Calculated properties

We ran mBEEF on a KCuTe(11-20) slab (P63/mmc) (11.0 Å thick film) and found that its ionization potential (IP) is 4.15 eV.
When a ScZr2Au6(010) slab (C2/m) (15.3 Å thick film) is calculated with r²SCAN+SOC, the work function Φ is 4.50 eV.
When Co2Pd6Ni (Fmmm) is calculated with DFT (LDA), the density of states within about 0.2 eV of the Fermi energy is 1.081 states/eV per atom, the degree of spin polarisation around EF is -67.72 % and the largest local spin magnetic moment μ_spin is 2.003 μ_B.
When Au substituting for Ni in NiAgCu2Al6 (P3m1) (1 in 4) is calculated with MACE-MPA-0 (machine-learned potential), the substitution energy E_sub is 0.85 eV.
We ran hybrid DFT (HSE06) on a Zr3RuO(110) slab (Cmcm) (6.3 Å thick film) (remark: doubtful: it includes the strain energy of another functional's geometry) and found that its surface energy γ is 1.83 J/m².
We ran hybrid DFT (HSE06) on RhCo (I41/amd) and found that its net magnetization is 1.53 μB per atom.
When RbNiBr3 (P63/mmc) is calculated with HISS (remark: not the ground state), the net magnetization is 0.40 μB per atom.
When Mg3TiCo3Rh (I212121) is calculated with DFT (r2SCAN), the mean bond length at the Co site for 14-fold coordination is 2.764 angstrom.